Formula & Functional & Remark & Thermochemical threshold Eth(0 K) [eV] \\
\hline
gas-phase dissociative electron attachment e⁻ + GaMe(NCO) → GaMe + NCO⁻ & r2SCAN-D4//ωB97X-D3(BJ) & not checked against measurements & -0.33 \\